Within PBEsol (partly with r2SCAN force constants) + T-matrix and Boltzmann transport, Zn_Si in beta-silicon nitride (charge -2, no free-carrier scattering, 1e20 defects/cm³) (remark: the same calculation in r2SCAN missed its lab check on dopants that give free carriers; the defect's scattering is probably a little low; this method makes the pure crystal's conductivity far too high) is found to have an average phonon-defect relaxation rate 1/τ at 2 THz, force-constant change only of 0.97 ns⁻¹, an average phonon-defect relaxation rate 1/τ at 3 THz, force-constant change only of 11 ns⁻¹, an average phonon-defect relaxation rate 1/τ at 4 THz, force-constant change only of 18 ns⁻¹, an average phonon-defect relaxation rate 1/τ at 6 THz, force-constant change only of 180 ns⁻¹, an average phonon-defect relaxation rate 1/τ at 8 THz, force-constant change only of 170 ns⁻¹ and an average phonon-defect relaxation rate 1/τ at 12 THz, force-constant change only of 110 ns⁻¹.